When PbSrCrBiSe<sub>6</sub> (space group No. 216) is calculated with PBE, the ΔH<sub>f</sub> is -0.36 eV/atom. We ran vdW-DF-C09 on H12CuSiN2O6 (space group P-1) (remark: doubtful: it includes the strain energy of another functional's geometry) and found that its ΔH<sub>f</sub> is -1.10 eV/atom. When Ba<sub>2</sub>S<sub>3</sub> (space group No. 109) is calculated with MACE-MPA-0 (machine-learned potential), the ΔH<sub>f</sub> is -1.64 eV/atom. When ReMo<sub>3</sub>Se<sub>8</sub> (space group No. 44) is calculated with rev-vdW-DF2, the ΔH<sub>f</sub> is -0.54 eV/atom.